Calculated properties

formula	space group	theory	remark	bulk modulus [GPa]
Au1 Cs5 I4	I4/mmm	DFT (PBEsol)	-	10
Fe1 O4 Ta1	F222	PET-OMat-S (machine-learned potential)	-	167
ordered Ba0.5Sr0.5Al2O4	P-31m	DFT (PBEsol)	-	103
Ag1 Na1 S1	P-6m2	MACE-MPA-0 (machine-learned potential)	-	36
Al4 Ni1 Pd1 Y2	Amm2	DFT (PBEsol)	-	97
C2 Ga2 Mo1 Ta3	P3m1	MACE-MPA-0 (machine-learned potential)	-	178
K3H2Cl	P-3m1	DFT (PBEsol)	-	15
ordered Ga0.8Al0.2Sb	Imm2	DFT (PBEsol)	-	52
Au1 Ba2 P1	R-3m	PET-MAD-S 1.6+D3(BJ) (machine-learned potential)	-	35
Ag1 Cu2 In1	Ama2	DFT (PBEsol)	-	118
Hg1 Pb1 S3 Se1 Sn2	Pm	SOGGA	-	40
As1 Au5 Mg1	P4/mmm	vdW-DF-C09	-	121
Ta2 Ti1 W3	P4/mmm	DFT (PBEsol)	-	240
ordered AlP0.6As0.4	I-4m2	DFT (r2SCAN)	-	85
B1 Nb2 Ru6	Fm-3m	DFT (PBEsol)	-	297
CsNaCdS2	I-4m2	SevenNet-0 (machine-learned potential)	-	21
Pb1 V5	Cmmm	PET-OMat-S (machine-learned potential)	-	150
Au2 Ge1 Sb1	R3m	DFT (PBEsol)	-	94
Bi2 Cd2 Mg1	P-3m1	WC	-	45
Al2 In1 N1 P2	I-4m2	DFT (PBEsol)	-	98
Ga1 Na1 O4 Zn2	I-42m	WC	-	104
Mg2ScIn	P4/mmm	DFT (PBEsol)	-	56
F6 Pb1 Pd1	R-3	hybrid DFT (HSE06)	doubtful: it relaxed to a cell whose proportions differ from the given one's by over 8%	6
As1 P2 S3 Sc6	C2/m	DFT (PBEsol)	-	102
ordered Ga0.25In0.75Sb0.75As0.25	Pmm2	optB88-vdW	-	40
Hg1 N2 Si1	I-42d	DFT (PBEsol)	-	186
As1 Br2 Cd3 Cl1	Pm	DFT (PBEsol)	-	16
Co2Mn3O8	P63mc	DFT (PBEsol)	not the ground state	204
MgBe4S2Se3	R3m	DFT (PBEsol)	-	76
MgZn3STeSe2	Pmm2	DFT (PBEsol)	-	58
SrAlInSnO6	R3	SevenNet-l3i5 (machine-learned potential)	-	135
SiGe	Pnnm	DFT (r2SCAN)	-	85